Computed values

the gas-phase dissociation Ga(OEt)2 → Ga(OEt) + OEt was studied in PBE0-D3(BJ)//ωB97X-D3(BJ) (remark: not checked against measurements; a structure keeps a stray imaginary mode), where its energy required to break the bond at T = 0 K equals 1.44 eV.
the reaction Ni(CH3CH(CH3)NC(CH3)NC(CH3)CH3)* → Ni* + CH3CH(CH3)NC(CH3)NC(CH3)CH3* on Ni-terminated δ-Ni2Si(100) (axes b < a < c) was studied in rev-vdW-DF2 (remark: this method puts whole depositions too far uphill), where its ΔE of reaction with adsorbates at infinite separation equals 0.13 eV.
The point defect As_Hf in hafnium zirconium oxide HfZrO₄ (space group #65) was studied in r²SCAN with HSE06 band edges (remark: the host's gap may be too narrow; this method missed its lab check), where its transition level (+1/-1) above E_v equals 2.65 eV and its transition level (+1/-1) below E_c equals 2.64 eV.
The O vacancy in zinc indium gallium oxide ZnInGaO₄ (space group #160) (ordered model, (1 Ga + 3 Zn)-coordinated O site, neutral, 1e20 defects/cm³) was studied in PBEsol (partly with r²SCAN force constants) + T-matrix and Boltzmann transport (remark: the same calculation in r2SCAN missed its lab check; the real, disordered material conducts heat much less well; a lower structure may have been missed; this charge state may not be the stable one), where its lattice thermal conductivity perpendicular to the c axis at room temperature equals 18.4 W/m·K and its κ_L ∥ c at room temperature equals 14.2 W/m·K.
gaseous HfCl(OMe) (name: chloro(methoxo)hafnium) was studied in ωB97M-V//ωB97X-D3(BJ), where its Hf 5d character of the added electron's orbital in the geometry-optimised anion equals 94 %, its fraction of the relaxed anion's excess-electron orbital outside the occupied free-atom shells equals 5 % and its root-mean-square radius of the excess electron's orbital at the optimized anion geometry equals 1.6 Å.
Within rev-vdW-DF2, Cd on Ga's site in free-standing monolayer GaS (remark: a lower bound, as the guest's own compounds aren't counted; not checked against measurements) is found to have an E_f(q = 0), Ga-rich, μ_Cd = μ(hcp Cd) of 1.39 eV and an E_f(q = 0), S-rich, μ_Cd = μ(hcp Cd) of 0.11 eV.
Within r2SCAN, substitutional N at the O site in a-InGaZnO with In:Ga:Zn = 10:1:1 (at an O site originally bonded to In at 2.09 Å, In at 2.15 Å, In at 2.18 Å) (remark: a learned potential made the glass; not checked against measurements, and a related check on crystals missed; one site in one model) is found to have an energy change on filling the oxygen vacancy from ½N₂ (charge 0 before and -1 after, Fermi level at the conduction band edge, negative if favourable) of 0.91 eV and an energy change on filling the oxygen vacancy from ½N₂ (charge +2 before and -1 after, Fermi level at the conduction band edge, negative if favourable) of 1.53 eV.
Within HSE06 on r²SCAN geometries, the F-43m SiGe host with indium incorporated at 3.7% of the germanium lattice positions (8.7×10²⁰ cm⁻³) (ordered alloy, periodic array of neutral dopants, at the undoped r2SCAN lattice, no spin-orbit coupling) (remark: not checked against measurements) is found to have a dopant-induced energy shift of the lowest-lying state split from the valence-band edge of -0.603 eV, a weight of the lowest split VBM level in the spectral function of 16 %, a valence band edge shift due to doping (second split component from the bottom) of 0.263 eV and a spectral weight of the second-lowest sublevel of the split valence band edge of 83 %.